Computed values

According to scalar-relativistic Hartree-Fock, a single gas-phase pair of neutral Tc and Hf atoms (lowest-energy electronic solution found, vs. two non-interacting atoms) (remark: not checked against measurements) has an interaction energy (0.35 Å apart) of 10346.9 eV, an interaction energy (0.4 Å apart) of 7080.1 eV, an interaction energy (0.45 Å apart) of 4951.4 eV, an interaction energy (0.5 Å apart) of 3473.2 eV, an interaction energy (0.6 Å apart) of 1823.2 eV and an interaction energy (0.7 Å apart) of 1033.8 eV.
According to scalar-relativistic LDA, a single gas-phase pair of neutral Te and Ba atoms (lowest-energy electronic solution found, vs. two non-interacting atoms) (remark: not checked against measurements) has an interaction energy (2.4 Å apart) of -2.484 eV and an interaction energy (2.6 Å apart) of -3.838 eV.
At the scalar-relativistic CCSD(T) level, an isolated system of two neutral titanium atoms (lowest-energy electronic solution found, vs. two non-interacting atoms) (remark: not checked against measurements) shows an interaction energy (0.6 Å apart) of 538.7 eV, an interaction energy (0.7 Å apart) of 293.9 eV, an interaction energy (0.8 Å apart) of 169.7 eV, an interaction energy (0.9 Å apart) of 106.9 eV, an interaction energy (1 Å apart) of 65.67 eV and an interaction energy (1.1 Å apart) of 40.25 eV.
According to scalar-relativistic LDA, a single gas-phase pair of neutral Te and Xe atoms (lowest-energy electronic solution found, vs. two non-interacting atoms) (remark: not checked against measurements) has an interaction energy (3.75 Å apart) of -0.125 eV.
At the scalar-relativistic ωB97M-V level, an isolated pair of neutral Ne and Br atoms (lowest electronic state found, relative to the separate atoms) (remark: not checked against measurements) shows an interaction energy (0.45 Å apart) of 973.1 eV, an interaction energy (0.5 Å apart) of 725.0 eV, an interaction energy (0.6 Å apart) of 425.8 eV, an interaction energy (0.7 Å apart) of 252.9 eV, an interaction energy (0.8 Å apart) of 149.8 eV and an interaction energy (0.9 Å apart) of 90.50 eV.
At the scalar-relativistic PBE0 level, a single gas-phase pair of neutral Cr and I atoms (lowest-energy electronic solution found, vs. two non-interacting atoms) (remark: not checked against measurements) shows an interaction energy (2.2 Å apart) of -2.047 eV.
At the scalar-relativistic CCSD(T) level, a single gas-phase pair of neutral Li and In atoms (lowest-energy electronic solution found, vs. two non-interacting atoms) (remark: not checked against measurements) shows an interaction energy (1.4 Å apart) of 7.396 eV, an interaction energy (1.5 Å apart) of 5.214 eV, an interaction energy (1.6 Å apart) of 3.653 eV, an interaction energy (1.8 Å apart) of 1.714 eV, an interaction energy (2 Å apart) of 0.615 eV and an interaction energy (2.2 Å apart) of -0.126 eV.
According to scalar-relativistic CCSD(T), a single gas-phase pair of neutral Y and Zr atoms (lowest-energy electronic solution found, vs. two non-interacting atoms) (remark: not checked against measurements) has an interaction energy (0.3 Å apart) of 9669.1 eV, an interaction energy (0.5 Å apart) of 2357.4 eV, an interaction energy (0.6 Å apart) of 1291.1 eV, an interaction energy (0.7 Å apart) of 774.9 eV, an interaction energy (0.8 Å apart) of 489.5 eV and an interaction energy (0.9 Å apart) of 314.8 eV.